at 0 K, PBEsol predicts that KBiTi₂O₆ in P4mm has a largest clamped Pockels coefficient r of 41.44 pm/V, a largest clamped n³r of 590.7 pm/V and a largest clamped n³r over the permittivity along the field of 13.71 pm/V.
at 0 K, r²SCAN predicts that defect chalcopyrite CdGa2Se4 in I-4 has a largest clamped Pockels coefficient r of 4.49 pm/V, a largest clamped n³r of 75.4 pm/V and a clamped n³r over the permittivity along the field in the best direction of 7.69 pm/V.
at 0 K, r²SCAN gives NaIrPbH₆ in F4̄3m a largest clamped Pockels coefficient r of 26.43 pm/V, a clamped n³r in the best direction of 304.4 pm/V and a largest clamped n³r over the permittivity along the field of 12.79 pm/V.
at 0 K, r²SCAN+rVV10 predicts that BaMgPBr in P3m1 has a largest clamped Pockels coefficient r of 5.62 pm/V, a clamped n³r in the best direction of 52.5 pm/V and a largest clamped n³r over the permittivity along the field of 6.36 pm/V.
at 0 K, r²SCAN gives chalcopyrite AgGaS2 in I-42d a largest clamped Pockels coefficient r of 3.40 pm/V, a largest clamped n³r of 53.2 pm/V and a clamped n³r over the permittivity along the field in the best direction of 5.89 pm/V.
at 0 K, r²SCAN+rVV10 predicts that Li₂TiS₃ in Imm2 has a largest clamped Pockels coefficient r of 23.88 pm/V, a clamped n³r in the best direction of 635.6 pm/V and a largest clamped n³r over the permittivity along the field of 21.34 pm/V.
at 0 K, r²SCAN predicts that CsGeF₃ in R3m has a largest clamped Pockels coefficient r of 2.64 pm/V, a clamped n³r in the best direction of 10.1 pm/V and a largest clamped n³r over the permittivity along the field of 0.93 pm/V.
at 0 K, r²SCAN predicts that RbH2IBr2 in Cm has a largest clamped Pockels coefficient r of 13.12 pm/V, a largest clamped n³r of 68.6 pm/V and a largest clamped n³r over the permittivity along the field of 6.36 pm/V.
at 0 K, r²SCAN gives LaAlSnS4 in P21 a largest clamped Pockels coefficient r of 7.32 pm/V, a clamped n³r in the best direction of 104.7 pm/V and a largest clamped n³r over the permittivity along the field of 6.69 pm/V.
at 0 K, r²SCAN predicts that Cs2Nb3TcO12 in P21 has a largest clamped Pockels coefficient r of 36.90 pm/V, a largest clamped n³r over the permittivity along the field of 8.25 pm/V and a clamped n³r in the best direction of 404.1 pm/V.
at 0 K, r²SCAN gives Ba₃Ga₂O₅Cl₂ in I2₁3 a largest clamped Pockels coefficient r of 0.39 pm/V, a clamped n³r in the best direction of 2.2 pm/V and a largest clamped n³r over the permittivity along the field of 0.16 pm/V.
at 0 K, r²SCAN gives NaVO3 in Cm a largest clamped Pockels coefficient r of 52.82 pm/V, a largest clamped n³r of 666.9 pm/V and a clamped n³r over the permittivity along the field in the best direction of 30.62 pm/V.
at 0 K, r²SCAN+rVV10 predicts that rhombohedral CsGeBr₃ has a largest clamped Pockels coefficient r of 46.82 pm/V, a largest clamped n³r of 533.1 pm/V and a clamped n³r over the permittivity along the field in the best direction of 37.78 pm/V.
at 0 K, the Pockels tensor predicts that alpha-Ca(BH₄)₂ in Fddd has a largest clamped Pockels coefficient r of 0.00 pm/V, a largest clamped n³r over the permittivity along the field of 0.00 pm/V and a clamped n³r in the best direction of 0.0 pm/V.
at 0 K, r²SCAN gives KVMo₂O₉ in Cm a largest clamped Pockels coefficient r of 50.34 pm/V, a clamped n³r in the best direction of 593.0 pm/V and a largest clamped n³r over the permittivity along the field of 16.00 pm/V.
at 0 K, r²SCAN predicts that KLaF4 in Cm has a largest clamped Pockels coefficient r of 1.98 pm/V, a clamped n³r in the best direction of 7.2 pm/V and a largest clamped n³r over the permittivity along the field of 0.87 pm/V.